First-principles data

* rock-salt SrTe (#225): PBEsol unit cell dimension a 6.607 Å, density ρ 4.957 g/cc, mean nearest-neighbour (NN) spacing 3.303 Å, average distance between Te and its 6 nearest neighbours 3.303 Å [measured: a = 6.66 Å (cF8), density 4.83 g/cm³ (rock-salt)]
* zinc hafnium tin oxide (Zn₂HfSnO₆) (#146), Ag on the Zn site (site 1 of 2), 1 in 8: PBE unit cell dimension a 5.365 Å, lattice constant c 14.42 Å, doped-site bond distance d_avg, averaged over the 3 nearest neighbours 2.233 Å, atomic volume change ΔΩ/Ω0 1.014 %